According to isotropic Eliashberg theory in r2SCAN, LaZnAl₃ (space group I4mm) has a r2SCAN-based isotropic Migdal–Eliashberg critical temperature corrected for spin-orbit interaction where applicable of 0.0 K.
According to r2SCAN+U, Y₂Cr₂O₇ (space group I4₁/a) (remark: without LO-TO splitting) has an ω_max(Γ) of 710 cm^-1.
According to Boltzmann equation in r2SCAN+rVV10, with Zn's mass set to 112.4, ZnSiSb₂ (space group I-42d) (temperature: 300, mass of: Zn, mass: 112.4) has a wave-like tunneling fraction of the lattice thermal conductivity at room temperature from the Boltzmann transport equation in r2SCAN with the mass of one element altered of 1.01 %, a 4-phonon to total scattering rate ratio τ_4ph⁻¹/τ_tot⁻¹ for heat-carrying modes with one element's mass rescaled (phonon BTE, r2SCAN, 300 K) of 12.2 %, a mean free path Λ_50 at which the normalized cumulative κ_lat reaches 0.5 (r²SCAN BTE, one element's mass modified, T = 300 K) of 278.5 nm, a κ_ph,a (300 K, r2SCAN BTE, modified mass for one atomic species) of 12.55 W/m·K, a κ_L along b at room temperature (r2SCAN, phonon BTE, modified mass for one element) of 12.55 W/m·K and a lattice thermal conductivity along the c axis at room temperature (BTE, r2SCAN, one element's mass modified) of 11.71 W/m·K.
At the r²SCAN level, BaSrPtZn (space group Amm2) shows an E_form of -0.6 eV/atom.
At the r²SCAN level, BaTi₄O₉ (space group Pmmn) shows an ε_∞ (r2SCAN) of 5.21.
At the r²SCAN level, ScCu₃Ga₂ (space group P6₃/mmc) shows a bulk modulus B_0 of 118 GPa.
At the strained cells' levels (r2SCAN, without spin-orbit coupling) level, Mg₂Sn₂As₃P (space group C2) shows an electron DP constant of 4.3 eV.
At the r²SCAN level, AgGeSiP₃ (space group Cc) (carriers: holes, per-atom: 0.1) shows a r2SCAN-calculated critical temperature for superconductivity at a hole doping level of 0.1 per atom of 0.0 K, a r2SCAN superconducting transition temperature from anisotropic theory with 0.1 holes per atom of 0.1 K, an electron-phonon coupling strength calculated with r2SCAN at a hole concentration of 0.1 per atom of 0.31 and a r2SCAN logarithmically averaged phonon energy ħω_log at a doping of 0.1 holes per atom of 14.7 meV.
At the r²SCAN level, ZrAl3-type MnPd₃ (116) shows a workfunction of 4.7 eV.
According to Boltzmann equation in the hybrid HSE06, with P's mass set to 137, Au3SnP7 (space group P21/m) (temperature: 300, mass of: P, mass: 137.0) (remark: k-mesh untested) has an average κ_L at room temperature (HSE06 BTE, one element's mass modified) of 1.69 W/m·K, a maximum directional κ_lat at room temperature from the phonon BTE with HSE06 force constants and an artificial mass for one element of 2.07 W/m·K, a smallest principal value of the HSE06 BTE lattice thermal conductivity tensor at room temperature with the mass of one element artificially altered of 1.48 W/m·K, a HSE06 BTE anisotropy factor of κ_lat (max/min over directions) at room temperature with the mass of one atomic species changed of 1.39, an average isotopically pure lattice thermal conductivity at room temperature (BTE, HSE06, atomic mass of one element changed) of 1.69 W/m·K and an a-axis lattice thermal conductivity at room temperature (BTE, HSE06, atomic mass of one element modified) of 1.66 W/m·K.
At the r²SCAN level, Ti₁₀Si₃As₃ (space group P-62m) shows an electrical resistivity at 300 K of 73 uOhm cm.
Experimentally, KTcO4 (I41/a) has a formation enthalpy of -1.788 eV/atom (298 K). According to r²SCAN, scheelite-type KTcO₄ has an E_form of -1.9 eV/atom.
At the r²SCAN level, YIr₂Ga₂ (101) (space group P4/nmm) shows a workfunction of 3.8 eV.
At the phonons at Γ and the response to a field (r2SCAN) level, ordered CdTe₀.₈S₀.₂ (space group I-4) (temperature: 600, bands: hse06, carriers: electrons, doping: 19) shows a static dielectric constant used in AMSET of 10.6 and an effective energy of the polar optical phonons of 23 meV.
According to r²SCAN, Sc₃MgN (space group Pm-3m) has a modulus of rigidity (G) of 61 GPa and a Young's modulus of 152 GPa.
At the r2SCAN, with independent particles level, AlTa₃N₄ (space group Pm-3m) shows an extinction coefficient k of the film at 248 nm of 0.88 and a n (film, λ = 248 nm) of 2.06.